Compound; System; Functional; Remark; σ_peak (O K-edge absorption, 1st of 3 peaks) [Mb]; O K-edge XANES peak height (absolute cross section, 2nd of 3 peaks) [Mb]; Maximum cross-section of the 3rd of 3 peaks in the O K-edge absorption spectrum [Mb]
amorphous InGaZnO4 quenched at 3 K/ps; O atom (neighbours Ga at 1.83 Å (which has 4 O), Zn at 1.88 Å (4 O), Zn at 2.02 Å (4 O)), quenched sample no. 7, free of defects, convolved with a 1 eV broadening function, energies calibrated on the observed peak of ZnO; r2SCAN with a full core hole; "not checked against measurements; a learned potential made the glass"; 1.17; 0.91; 0.54